Compound  Space group  System  Method  Remark  Binding energy E_b (positive values indicate an attractive interaction) [eV]
hexagonal Ru  No. 194  substitutional Al-S pair (both on Ru sites), separated by 3.73 Å, their lattice sites by 4.27 Å, 3 host atoms adjacent to both, 96-site supercell  RPBE on rescaled r2SCAN geometries  the same calculation in r2SCAN missed its lab check on indium's pairs in Cu and Ag; the interaction reaches far, so further shells and periodic images may matter  -0.067
cubic Mo  No. 229  H_i-O_i defect pair, supercell of 108 sites, pair distance 3.17 Å, 1 shared host neighbour, H with 4 and O with 5 neighbouring Mo  PBEsol on rescaled r2SCAN geometries  not checked against measurements  0.089
cubic Cu  No. 225  Co_Cu + C_i defect complex, separated by 3.11 Å, 3 host atoms adjacent to both, 6 Cu around C, 108-site supercell  RPBE on rescaled r2SCAN geometries  not checked against measurements  -0.023